crystal	symmetry	system	method	remark	result	measured
tetragonal CsKF2	P4/mmm, No. 123	-	PBEsol	-	V/N 23 Å^3/atom	-
SrMg2FeH8	P-3m1	(10-10) surface, 7.8 Å film	PBEsol	doubtful	electron affinity 2.2 eV	-
trigonal HfZr2N3	P-3m1, No. 164	Nb substituting for Zr (site 2 of 3), 8.33% Nb	PBEsol	-	electronic DOS in a window of about ±0.4 eV centered on the Fermi energy 0.320 states/eV per atom	-
alpha-ThSi2(110) surface	-	5.8 Å film	PBEsol	-	computed VBM–CBM gap 0.0 eV	bulk ThSi2 (ThSi2 type (tI12), I41/amd): band gap 0 eV (a metal, no gap)
monoclinic Bi4SSe5	C2/m, No. 12	isolated sheet, 2 layers	LDA	-	E_vac − E_VBM 5.8 eV	-
trigonal Sn4S5Se3	P3m1, No. 156	isolated sheet, 1 layer	LDA	doubtful	E_vac − E_VBM 6.3 eV	-
orthorhombic Zr2TiN3(001) surface	Immm, No. 71	4.7 Å film	PBEsol	-	average nearest-neighbour interatomic distance 2.144 Å; z_max − z_min of the slab's atomic positions 2.928 Å; closest atom–atom distance 2.140 Å	-
monoclinic Pt2SSe3	P2/m, No. 10	-	LDA	doubtful: it includes the strain energy of another functional's geometry	heat of formation -0.4 eV per atom	-
trigonal TiSTe	P3m1, No. 156	isolated sheet, 1 layer	PBE	-	electronic DOS in a window of about ±0.2 eV centered on the Fermi energy 0.418 states/eV per atom	-
PbCl2-type CaF2(010) surface	-	3.6 Å film	HSE06@PBE	-	electron affinity 1.3 eV	-
ScIn3O6	Pc	-	PBE	-	V/N 13 Å^3/atom	-
ZrSnS2Se2	Pm	-	PBE+D3(BJ)	-	V/N 24 Å^3/atom	-
rhombohedral In2CS	R3m, No. 160	-	PBE	without LO-TO splitting	highest Γ-point phonon frequency 507 1/cm	-
monoclinic W3Mo5N8	Cm, No. 8	-	r²SCAN	-	electronic DOS in a window of about ±0.4 eV centered on the Fermi energy 0.344 states/eV per atom	-
rh-In2O3	-	-	MACE-MPA-0+D3(BJ) (machine-learned potential)	-	heat of formation -1.8 eV per atom	formation enthalpy -925.92 kJ/mol (α, 298 K)
rhombohedral SnBiSbTe4	R3m, No. 160	isolated sheet, 1 layer	HSEsol	doubtful	electron affinity 4.4 eV	-